DFT results

Si–Sn oxidation by H2O2(aq) in SiGeSn modeled as the SiH3-SnH3 cluster, 3 additional explicit water molecules, 1 M etchant, stepwise oxidation, alternative to the lowest pathway found by LC-ωPBE-D3(BJ)/SMD//B3LYP-D4 (remark: this method missed its lab check) → Δ‡G at 25 °C (greatest increase from the reactants or any preceding local minimum) 151.8 kJ mol⁻¹
Ge-Si bond oxidation by HO2⁻(aq) (Ge(OSiH3)2(SiH3)-SiH3 cluster, model for SiGe under native oxide), stepwise oxidative pathway, 1 M etchant, 3 added explicit waters by LC-ωPBE-D3(BJ)/SMD//B3LYP-D4 (remark: this method missed its lab check; ωB97M-V's barriers for Ge and SiGe are far above those from measured etch rates) → Δ‡G at 25 °C (greatest increase from the reactants or any preceding local minimum) 47.3 kJ mol⁻¹, log10 k (Eyring, per bond, k in s⁻¹, 25 °C, 1 M etchant) 4.5
Si nitride Si-N scission by HF (Si(NHSiH3)(NH2)2-NH2 cluster, aqueous phase), 3 additional explicit H₂O, etchant at 1 mol L⁻¹, alternative pathway (associative) rather than the lowest found by DLPNO-CCSD(T)/CBS//B3LYP-D4 plus ωB97M-V/SMD solvation (remark: this method missed its lab check; ωB97M-V's Si-N barriers are far below those from measured etch rates) → Δ‡G at 25 °C (greatest increase from the reactants or any preceding local minimum) 21.0 kJ mol⁻¹
In-P bond breaking by H2O in the water-solvated In(OH)2(H2O)-PH2 cluster model of InP, extra explicit H2O: 4, medium: pure water, reaction: hydrolysis by PBE0-D3(BJ)/SMD//B3LYP-D4 (remark: this method missed its lab check; rough, as its top isn't a saddle; the metal has fewer neighbors than in many solids, so may react far more easily than its film; the metal may hold too few waters; ωB97M-V's barriers on metals are below measured ones) → Δ‡G at 25 °C (greatest increase from the reactants or any preceding local minimum) 116.2 kJ mol⁻¹, base-10 logarithm of the per-bond Eyring rate (s⁻¹) in neat water at 25 °C -7.6
aqueous-phase Si–C bond cleavage by H2O in Si(OH)2F-CH2SiH3 (SiC or SiCO cluster model), associative pathway in pure water, 3 extra explicit H2O by ωB97M-V/SMD//B3LYP-D4 (remark: this method missed its lab check) → Δ‡G at 25 °C (greatest increase from the reactants or any preceding local minimum) 171.8 kJ mol⁻¹, base-10 logarithm of the per-bond Eyring rate (s⁻¹) in neat water at 25 °C -17.3
In-As bond oxidation by H2O2 + H3O⁺ (aqueous, In(OH)2(H2O)-AsH2 cluster as a model for InAs), 3 further explicit waters, etchant at 1 mol/L, its parts already together, an alternative to the lowest path found, multistep oxidation by PBE0-D3(BJ)/SMD//B3LYP-D4 (remark: this method missed its lab check; the vibrations don't confirm a saddle; the metal has fewer neighbors than in many solids, so may react far more easily than its film; the metal may hold too few waters; ωB97M-V's barriers on metals are below measured ones) → Δ‡G at 25 °C (greatest increase from the reactants or any preceding local minimum) 105.1 kJ mol⁻¹
aqueous cleavage of the Si-N bond of Si(OH)3-NHSiH3 (a cluster model of silicon nitride) by acetic acid, 3 extra explicit H2O, [etchant] = 1 M, associative pathway by ωB97M-V/SMD//B3LYP-D4 (remark: this method missed its lab check; ωB97M-V's Si-N barriers are far below those from measured etch rates) → Δ‡G at 25 °C (greatest increase from the reactants or any preceding local minimum) 52.6 kJ mol⁻¹, log10 k (Eyring, per bond, k in s⁻¹, 25 °C, 1 M etchant) 3.6, log10 of the dilute-limit bimolecular TST rate constant per bond in M⁻¹ s⁻¹ at 25 °C 3.6
Si–Cl bond cleavage by F⁻ in SiH(SiH3)2–Cl (a cluster model of halogen-etched silicon) in aqueous solution, 3 extra explicit H2O, [etchant] = 1 M, associative pathway by DLPNO-CCSD(T)/CBS//B3LYP-D4 plus ωB97M-V/SMD solvation (remark: this method missed its lab check; rough, as its top isn't a saddle) → Δ‡G at 25 °C (greatest increase from the reactants or any preceding local minimum) 36.0 kJ mol⁻¹, log10 k (Eyring, per bond, k in s⁻¹, 25 °C, 1 M etchant) 6.5
silicon nitride wet-etch step in which water, aided by H3PO4, cleaves the Si-N bond of the model cluster SiF3-N(SiH3)2 in aqueous solution, 3 extra explicit H2O, [etchant] = 1 M, associative pathway by ωB97M-V/SMD//B3LYP-D4 (remark: this method missed its lab check; a lower path may exist; ωB97M-V's Si-N barriers are far below those from measured etch rates) → Δ‡G at 25 °C (greatest increase from the reactants or any preceding local minimum) 40.0 kJ mol⁻¹, log10 k (Eyring, per bond, k in s⁻¹, 25 °C, 1 M etchant) 5.8, log10 of the dilute-limit bimolecular TST rate constant per bond in M⁻¹ s⁻¹ at 25 °C 5.8
the aqueous cleavage of the Si-C bond of Si(OH)2F-CH3 (a cluster model of a low-k organosilicate) by HF2⁻, 3 further explicit waters, etchant at 1 mol/L, an alternative to the lowest path found, associative path by PBE0-D3(BJ)/SMD//B3LYP-D4 (remark: this method missed its lab check) → Δ‡G at 25 °C (greatest increase from the reactants or any preceding local minimum) 146.0 kJ mol⁻¹
aqueous cleavage of the Ti-N bond of Ti(OH)3-NHTi(OH)3 (a cluster model of the oxidised surface of a nitride of Ti) by HO2⁻ (keeping its O-O bond), pathway with the entering group first bound to the metal, at 1 M etchant with 3 more explicit waters by ωB97M-V/C-PCM//B3LYP-D4 (remark: this method missed its lab check; a lower path may exist; the metal has fewer neighbors than in many solids, so may react far more easily than its film; the metal may hold too few waters; ωB97M-V's barriers on metals are below measured ones; forms with a further bridge, which can be much lower, were left out) → maximum Gibbs energy rise from the reactants or any on- or off-path minimum to a later transition state at 25 °C 32.7 kJ mol⁻¹, log10 k (Eyring, per bond, k in s⁻¹, 25 °C, 1 M etchant) 7.1
aqueous cleavage of the In-O bond of In(OH)2(H2O)-OZn(OH)(H2O)2 (a cluster model of an oxide of In, Ga, Zn or Sn, such as IGZO or ITO) by H3PO4, with 3 more explicit water molecules and 1 mol dm⁻³ etchant, entering group attaches to the metal first, not the most favourable route found by r2SCAN-D4/SMD//B3LYP-D4 (remark: this method missed its lab check; the vibrations don't confirm a saddle; the metal has fewer neighbors than in many solids, so may react far more easily than its film; the metal may hold too few waters; ωB97M-V's barriers on metals are below measured ones; forms with a further bridge, which can be much lower, were left out) → Δ‡G at 25 °C (greatest increase from the reactants or any preceding local minimum) 26.8 kJ mol⁻¹
aqueous cleavage of the Hf-O bond of Hf(OH)3-OTi(OH)3 (a cluster model of doped or mixed HfO2) by H3PO4, pathway with the entering group first bound to the metal, at 1 M etchant with 3 more explicit waters by PBE0-D3(BJ)/SMD//B3LYP-D4 (remark: this method missed its lab check; the metal has fewer neighbors than in many solids, so may react far more easily than its film; the metal may hold too few waters; ωB97M-V's barriers on metals are below measured ones; forms with a further bridge, which can be much lower, were left out) → Δ‡G at 25 °C (greatest increase from the reactants or any preceding local minimum) 72.1 kJ mol⁻¹, log10 k (Eyring, per bond, k in s⁻¹, 25 °C, 1 M etchant) 0.2
reaction Ge(GeH3)2F-GeH3 + H2O (Ge-Ge cleavage, aqueous, Ge cluster model), 3 additional explicit water molecules, pure water, direct pathway without an adduct, not the lowest path found by PBE0-D3(BJ)/SMD//B3LYP-D4 (remark: this method missed its lab check; ωB97M-V's barriers for Ge and SiGe are far above those from measured etch rates) → Δ‡G at 25 °C (greatest increase from the reactants or any preceding local minimum) 149.4 kJ mol⁻¹
Si–O cleavage reaction Si(OSiH3)2(CH3)–OSiH3 + F⁻ + NH4⁺ in water (cluster model of low-k OSG), microsolvated by 3 additional H2O, c(preassociated etchant) = 1 mol/L, competing associative path, not the lowest path found by ωB97M-V/C-PCM//B3LYP-D4 (remark: this method missed its lab check) → Δ‡G at 25 °C (greatest increase from the reactants or any preceding local minimum) 78.8 kJ mol⁻¹
the aqueous cleavage of the Si-Si bond of Si(OSiH3)3-SiH3 (a cluster model of silicon under its native oxide) by water, 3 further explicit waters, in pure water, an alternative to the lowest path found, associative path by LC-ωPBE-D3(BJ)/SMD//B3LYP-D4 (remark: this method missed its lab check) → Δ‡G at 25 °C (greatest increase from the reactants or any preceding local minimum) 128.9 kJ mol⁻¹
HCl attack on an In(OH)2(H2O)-PH2 cluster representing InP with In–P bond rupture in aqueous medium, with 3 extra waters treated explicitly, 1 mol L⁻¹ preassembled etchant, metal first coordinates the incoming group by LC-ωPBE-D3(BJ)/SMD//B3LYP-D4 (remark: this method missed its lab check; the metal has fewer neighbors than in many solids, so may react far more easily than its film; the metal may hold too few waters; ωB97M-V's barriers on metals are below measured ones) → Δ‡G at 25 °C (greatest increase from the reactants or any preceding local minimum) 79.7 kJ mol⁻¹, lg(k/s⁻¹) per bond from Eyring theory at 25 °C and c(preassociated etchant) = 1 mol/L -1.2
aqueous-phase Ge–H bond breaking by the HF2⁻ ion in GeH(GeH3)2-H (a molecular model of germanium), explicit solvation by 2 extra waters, 1 molar etchant, direct channel, not via an adduct by ωB97M-V/SMD//B3LYP-D4 (remark: this method missed its lab check; ωB97M-V's barriers for Ge and SiGe are far above those from measured etch rates) → Δ‡G at 25 °C (greatest increase from the reactants or any preceding local minimum) 133.0 kJ mol⁻¹, log10 k (Eyring, per bond, k in s⁻¹, 25 °C, 1 M etchant) -10.5, log10 of the dilute-limit bimolecular TST rate constant per bond in M⁻¹ s⁻¹ at 25 °C -10.5
aqueous cleavage of the Si-O bond of Si(OH)-O at a corner of the prism Si6O9, on the edge between its two triangles, whose other corners bear H (a cluster model of SiO2) by water, associative pathway in pure water, 3 extra explicit H2O by ωB97M-V/SMD//B3LYP-D4 (remark: this method missed its lab check) → Δ‡G at 25 °C (greatest increase from the reactants or any preceding local minimum) 96.3 kJ mol⁻¹, base-10 logarithm of the per-bond Eyring rate (s⁻¹) in neat water at 25 °C -4.1
the aqueous cleavage of the Ge-Sn bond of GeH2(OH)-SnH3 (a cluster model of GeSn) by HF, 3 further explicit waters, etchant at 1 mol/L, associative path by ωB97M-V/C-PCM//B3LYP-D4 (remark: this method missed its lab check) → Δ‡G at 25 °C (greatest increase from the reactants or any preceding local minimum) 119.6 kJ mol⁻¹, log10 k (Eyring, per bond, k in s⁻¹, 25 °C, 1 M etchant) -8.2
aqueous Si-Si cleavage reaction between HF and the Si(SiH3)F2-SiH3 cluster model of silicon, 1 further explicit water, etchant at 1 mol/L, direct path with no adduct by PBE0-D3(BJ)/SMD//B3LYP-D4 (remark: this method missed its lab check) → Δ‡G at 25 °C (greatest increase from the reactants or any preceding local minimum) 117.9 kJ mol⁻¹, log10 k (Eyring, per bond, k in s⁻¹, 25 °C, 1 M etchant) -7.9
Si nitride Si-N scission by NH3 (Si(OH)3-NHSiH3 cluster, aqueous phase), 3 additional explicit H₂O, etchant at 1 mol L⁻¹, alternative pathway (associative) rather than the lowest found by PBE0-D3(BJ)/SMD//B3LYP-D4 (remark: this method missed its lab check; ωB97M-V's Si-N barriers are far below those from measured etch rates) → Δ‡G at 25 °C (greatest increase from the reactants or any preceding local minimum) 83.6 kJ mol⁻¹
the aqueous cleavage of the Ge-Ge bond of GeF3-GeH3 (a cluster model of germanium) by HF, 3 further explicit waters, etchant at 1 mol/L, associative path by r2SCAN-D4/SMD//B3LYP-D4 (remark: this method missed its lab check; ωB97M-V's barriers for Ge and SiGe are far above those from measured etch rates) → Δ‡G at 25 °C (greatest increase from the reactants or any preceding local minimum) 154.5 kJ mol⁻¹, log10 k (Eyring, per bond, k in s⁻¹, 25 °C, 1 M etchant) -14.3
acid hydrolysis of the Si–O bond in the SiO2 cluster model Si(OSiH3)2(OCH3)-OSiH3 by aqueous H3O⁺, 3 extra explicit H2O, [etchant] = 1 M, associative pathway by LC-ωPBE-D3(BJ)/SMD//B3LYP-D4 (remark: this method missed its lab check; probably too high, as the hydronium must stay beside the bond) → Δ‡G at 25 °C (greatest increase from the reactants or any preceding local minimum) 87.3 kJ mol⁻¹, log10 k (Eyring, per bond, k in s⁻¹, 25 °C, 1 M etchant) -2.5
HF2⁻-mediated Zr–O bond cleavage in the Zr(OH)3-OSi(OH)3 cluster model of zirconium silicate in aqueous solution, pathway with the entering group first bound to the metal, at 1 M etchant with 3 more explicit waters by ωB97M-V/SMD//B3LYP-D4 (remark: this method missed its lab check; the metal has fewer neighbors than in many solids, so may react far more easily than its film; the metal may hold too few waters; ωB97M-V's barriers on metals are below measured ones; forms with a further bridge, which can be much lower, were left out) → Δ‡G at 25 °C (greatest increase from the reactants or any preceding local minimum) 54.8 kJ mol⁻¹, log10 k (Eyring, per bond, k in s⁻¹, 25 °C, 1 M etchant) 3.2
aqueous cleavage of the Ge-Ge bond of GeH2(GeH3)-GeH3 (a cluster model of germanium) by acid hydrolysis with H3O⁺, 3 further explicit waters, etchant at 1 mol/L, an alternative to the lowest path found, dissociative path by ωB97M-V/C-PCM//B3LYP-D4 (remark: this method missed its lab check; rough, as a constrained structure stands in for a saddle; ωB97M-V's barriers for Ge and SiGe are far above those from measured etch rates) → Δ‡G at 25 °C (greatest increase from the reactants or any preceding local minimum) 218.1 kJ mol⁻¹
Ge–Ge bond scission by OH⁻ in water for the germanium model cluster Ge(GeH3)F2–GeH3, 3 extra explicit H2O, [etchant] = 1 M, associative pathway by r2SCAN-D4/SMD//B3LYP-D4 (remark: this method missed its lab check; ωB97M-V's barriers for Ge and SiGe are far above those from measured etch rates) → Δ‡G at 25 °C (greatest increase from the reactants or any preceding local minimum) 94.8 kJ mol⁻¹, log10 k (Eyring, per bond, k in s⁻¹, 25 °C, 1 M etchant) -3.8
aqueous oxidation of the Si-As bond of SiH2(OH)-AsH2 (a cluster model of arsenic-doped silicon) by H2O2, stepwise oxidative pathway, 1 M etchant, 3 added explicit waters by ωB97M-V/C-PCM//B3LYP-D4 (remark: this method missed its lab check) → Δ‡G at 25 °C (greatest increase from the reactants or any preceding local minimum) 102.6 kJ mol⁻¹, log10 k (Eyring, per bond, k in s⁻¹, 25 °C, 1 M etchant) -5.2
HCl attack on a Hf(OH)2F-OHf(OH)3 cluster representing HfO2 with Hf–O bond rupture in aqueous medium, with 3 extra waters treated explicitly, 1 mol L⁻¹ preassembled etchant, metal first coordinates the incoming group by ωB97M-V/C-PCM//B3LYP-D4 (remark: this method missed its lab check; the metal has fewer neighbors than in many solids, so may react far more easily than its film; the metal may hold too few waters; ωB97M-V's barriers on metals are below measured ones; forms with a further bridge, which can be much lower, were left out) → Δ‡G at 25 °C (greatest increase from the reactants or any preceding local minimum) 69.3 kJ mol⁻¹, lg(k/s⁻¹) per bond from Eyring theory at 25 °C and c(preassociated etchant) = 1 mol/L 0.7
Si-O bond breaking by F⁻ (aqueous, SiO_xN_y cluster model Si(NH2)(OH)2-OSiH3), 3 extra explicit H2O, [etchant] = 1 M, associative pathway by LC-ωPBE-D3(BJ)/SMD//B3LYP-D4 (remark: this method missed its lab check) → Δ‡G at 25 °C (greatest increase from the reactants or any preceding local minimum) 70.6 kJ mol⁻¹, log10 k (Eyring, per bond, k in s⁻¹, 25 °C, 1 M etchant) 0.4
aqueous oxidation of the Si-H bond of SiH-H on an edge of a ten-atom cage cut from silicon and capped with H, as on a (100) face (a cluster model of silicon) by peracetic acid, microsolvated by 3 additional waters, etchant at 1 mol L⁻¹, alternative to the lowest-energy path found, oxidation in a single step by ωB97M-V/C-PCM//B3LYP-D4 (remark: this method missed its lab check; probably too high, as this functional overestimates saddles with a long O-O bond) → Δ‡G at 25 °C (greatest increase from the reactants or any preceding local minimum) 157.7 kJ mol⁻¹
cleavage of the Si–O bond of SiH3-OH by HF in the presence of H3O⁺ in water, 3 extra explicit H2O, [preassociated etchant] = 1 M, associative mechanism by DLPNO-CCSD(T)/CBS//B3LYP-D4 plus ωB97M-V/SMD solvation (remark: this method missed its lab check) → Δ‡G at 25 °C (greatest increase from the reactants or any preceding local minimum) 51.7 kJ mol⁻¹, lg(k/s⁻¹) per bond from Eyring theory at 25 °C and c(preassociated etchant) = 1 mol/L 3.7